Computed values

At the DFT (r2SCAN) level, LaPrNiN2 [No. 62] shows a formation energy of -1.23 eV per atom.
At the DFT (r2SCAN) level, K2SiN2 [No. 72] shows a formation energy of -0.71 eV per atom.
According to DFT (r2SCAN), ScHfN2 [P4/nmm] has a formation energy of -2.09 eV per atom.
At the DFT (r2SCAN) level, β-W shows a formation energy of 0.11 eV per atom.
According to DFT (r2SCAN), GaVO4 [I-4] has a formation energy of -2.29 eV per atom.
At the DFT (r2SCAN) level, Co4Ni4Pd [No. 139] shows a formation energy of 0.03 eV per atom.
According to DFT (r2SCAN), KNaLiAs [No. 160] has a formation energy of -0.57 eV per atom.
According to DFT (r2SCAN), MnPd5 [No. 65] has a formation energy of -0.26 eV per atom.